Simulation summary

CH2CHCH(CH2)O* dissociation to CH2CHCHCH2* + O* at the (110) surface of molybdenum / harmonic transition-state theory on RPBE//rev-vdW-DF2 / log10 kf(200 °C) in s⁻¹: 12.4 / log10 kf(300 °C) in s⁻¹: 12.5 / log10 kf(400 °C) in s⁻¹: 12.6 / log10 of the reverse rate coefficient in s⁻¹ per surface site at 300 °C, for unit coverages of the reacting species: -5.4
Ge, nitrogen–vacancy pair, net magnetization 1 μB (q = 0), 0 μB (q = -1) / HISS (remark: the spin is unsure; a lower electronic state was found; from an extrapolated curve; such barriers missed their lab check, and real ones can be far lower) / classical hole capture barrier at charge -1 from the configuration coordinate diagram: 0.06 eV
zinc-blende ZnSe [F-43m], interstitial C / DFT-HSE06 (remark: a lower state may be missing; this method missed its lab check) / lower end of the stable charge-state range: -1 e
a shorted capacitor of polar (Pca21) HfO2 (001) between Ru(0001) electrodes, 8 cation planes thick, hcp Ru strained to fit the film, abrupt single-domain model, polarization counted from cubic fluorite / r2SCAN+rVV10 (remark: not checked against measurements; the electrode is strained by up to 6.4%) / out-of-plane polarisation at the film centre normalised to the bulk value: 107 %
cubic Cu [Fm-3m], step edge parallel to [001] between (110) terraces, stepped (210) face without reconstruction, monolayer steps, 3.8 Å terrace width, 6-coordinate Cu atom counting bonds up to 3.03 Å / DFT-PBEsol / outward displacement from the bulk position normal to the vicinal surface: -0.14 Å / average bond length change relative to bulk: -2.8 % / mean energy of the filled d states (EF set to zero): -2.29 eV
β-Si3N4(0001) with 6.0 NH2 and 6.0 NH per nm², band of the antisymmetric Mo-F stretch of F bonded to Mo (mixed with the wag of NH2 bonded to Si; motion of the slab's own bonds; 5 modes per cell) at the reacting site before the step N-MoF5* + NH3 → N-MoF4(NH2)* + HF (earlier: MoF6 binds at N-H and loses F as HF; one surface proton had also moved), 1.5 nm² cell / rev-vdW-DF2 (remark: such values missed their lab check in r2SCAN+rVV10; less sure, as it couples to atoms that were held) / intensity-weighted band centre (harmonic): 534 cm^-1
crystalline SiGe (F-43m) containing 6.25 In_Si impurities per hundred Si sites (1.5×10²¹ cm⁻³), ordered-alloy model without spin-orbit coupling, periodic arrangement of neutral dopant atoms, undoped bulk r2SCAN cell dimensions / HSE06 on r2SCAN geometries (remark: not checked against measurements) / distance of EF below the VB edge (undoped host, equal number of holes, jellium countercharge): 0.450 eV
5-layer stack of BN in Ab Bc Ab Bc Cb stacking, site letters run upward through the stack, cations lowercase and anions uppercase / r2SCAN+rVV10 (remark: not checked against measurements) / ⟨φ⟩_5 − ⟨φ⟩_4 (layer averages of the electrostatic potential at the atoms, numbered from the lowest layer): -22.5 mV / transferred electron density Δn from layer 4 (lower) to layer 5 (upper): 0.17 ×10¹² cm⁻²
amorphous HfO2 (6.7 OH nm⁻²) with co-adsorbed MoOCl3 and Cl from MoOCl4 dissociation, H2 adsorbed, simulation cell cross-section 1.19 nm² / optB88-vdW//r2SCAN+rVV10 (remark: not checked against measurements; one patch of a glass that a learned potential made; the precursor's own reaction is doubtful; the reference surface relaxed to a lower form) / adsorption energy for molecular (undissociated) adsorption, negative if favorable: -0.04 eV
bare Ru(0001), (benzene)(1,3-cyclohexadiene)ruthenium adsorbed on a full inhibitor layer of acetic acid (bound by AcOH → C2H3O2* + ½ H2; 7.6 per nm²), 1.57 nm² cell, gas at 10 Pa / transition-state theory on optB88-vdW//r2SCAN+rVV10 (remark: not checked against measurements; with estimated vibrations) / log10 of the equilibrium fractional coverage by the intact molecule at 250 °C, ignoring reactions: -9.8
interstitial H at the coincidence interface of Pnma NiSi(010) with two sheets of graphene, one solute atom per 1.13 nm², matched at 4:21 surface cells, rotated by 12.6°, graphene strained by 2.4% and 1% / r2SCAN+rVV10 (remark: the same calculation in r2SCAN missed its lab check; an idealized interface, with no sites tried inside the graphene) / Rice-Wang ΔW_sep per solute, solute retained on the cleaved NiSi surface (< 0 embrittling): -0.06 eV / change in Griffith work of interfacial separation due to the solute, per unit area, solute on the NiSi free surface after cleavage: -0.01 J m-2
InGaZnO4 quenched into the amorphous state at 270 K ps⁻¹, O atom (bonded to 2 Ga and 2 Zn; 2.66 Å from the defect) at an O vacancy holding one H (charge -1; as H on metal; the missing O was bonded to 1 In and 3 Zn; nearest metals In at 1.6 Å, In at 1.8 Å, Zn at 2.0 Å, Zn at 3.6 Å and In at 3.9 Å) / HSE06 on r2SCAN geometries (remark: such values missed their lab check; a learned potential made the glass; metals trap two of the electrons, and in HSE06 such forms are almost never as stable as charge +1; includes a lasting rearrangement of the glass; the sign means little, as η is near 1) / oxygen-17 quadrupolar coupling C_Q: -2.72 MHz